First-principles data

monoclinic HfSn3O8 (P2), substitutional N impurity at the O site (site 4 of 4), on 1 of 16 sublattice sites by LDA → cell spin magnetic moment 1 μ_B, maximum local spin moment 0.727 μ_B
trigonal Ta2CrSe4Te2 (P3m1), substitutional In impurity at the Ta site (site 1 of 2), on 1 of 8 sublattice sites by HSE06 → cell spin magnetic moment 8.374 μ_B, maximum local spin moment 3.400 μ_B
bridgmanite (MgSiO3) (Pnma), Ga substituting for Mg, 1 in 8 by LDA → cell spin magnetic moment 0.998 μ_B, maximum local spin moment 0.463 μ_B
orthorhombic WO3 (Pbcn), substitutional Ru impurity at the W site, on 1 of 8 sublattice sites by optB88-vdW (remark: doubtful: the moment doesn't fit the electron count, so bands are partly filled on this k-mesh) → cell spin magnetic moment 1.777 μ_B, maximum local spin moment 0.910 μ_B
rhombohedral In8P7Sb (R3m), neutral missing In atom (site 1 of 8), supercell of 48 atoms by AM05 (remark: doubtful: the moment doesn't fit the electron count, so bands are partly filled on this k-mesh) → cell spin magnetic moment 2.068 μ_B, maximum local spin moment 0.247 μ_B
monoclinic Sr2ZnO2I2 (C2/m), substitutional Al impurity at the Zn site, on 1 of 6 sublattice sites by GGA-PBEsol → cell spin magnetic moment 1 μ_B, maximum local spin moment 0.069 μ_B
β-GaSe (P63/mmc), Ir substituting for Ga, 1 in 16 by DD-PBE0 (remark: doubtful) → cell spin magnetic moment 0.500 μ_B, maximum local spin moment 0.258 μ_B
rhombohedral CsHSe (R3m), neutral missing H atom, supercell of 36 atoms by r2SCAN+D3(BJ) → cell spin magnetic moment 1 μ_B, maximum local spin moment 0.869 μ_B
triclinic MoNCl3 (P-1), neutral missing Cl atom (site 4 of 6), supercell of 40 atoms by LDA → cell spin magnetic moment 0.999 μ_B, maximum local spin moment 0.500 μ_B
SnHgS2 (P3m1), Bi substituting for S (site 1 of 2), 1 in 18 by r2SCAN+rVV10 (remark: doubtful) → cell spin magnetic moment 0.500 μ_B, maximum local spin moment 0.145 μ_B
2H-YCuO2 (P63/mmc), Pb substituting for Y, 1 in 8 by HSE06 (remark: doubtful) → cell spin magnetic moment 0.500 μ_B, maximum local spin moment 0.110 μ_B
Cs2ZnPo2 (C2/c), Al substituting for Zn, 1 in 6 by optB88-vdW (remark: doubtful: the moment doesn't fit the electron count, so bands are partly filled on this k-mesh) → cell spin magnetic moment 0.777 μ_B, maximum local spin moment 0.192 μ_B
Mg3Cd3S4Te2 (Pm), neutral Mg vacancy (site 1 of 3), 24-atom cell by r²SCAN (remark: doubtful: the moment doesn't fit the electron count, so bands are partly filled on this k-mesh) → cell spin magnetic moment 1.25 μ_B, maximum local spin moment 0.289 μ_B
MnSb2O6 (P-31m), Bi substituting for Sb, 25% Bi by GAM → cell spin magnetic moment 10 μ_B, maximum local spin moment 4.610 μ_B
rhombohedral Zn2Cr3GaSe8 (R-3m), neutral missing Cr atom, supercell of 28 atoms by vdW-DF2 (remark: not the ground state; doubtful: the moment doesn't fit the electron count, so bands are partly filled on this k-mesh) → cell spin magnetic moment 12.89 μ_B, maximum local spin moment 2.850 μ_B
tetragonal HfO2, substitutional vanadium impurity at the Hf site, doped with 12.5% vanadium by r²SCAN → cell spin magnetic moment 1 μ_B, maximum local spin moment 0.844 μ_B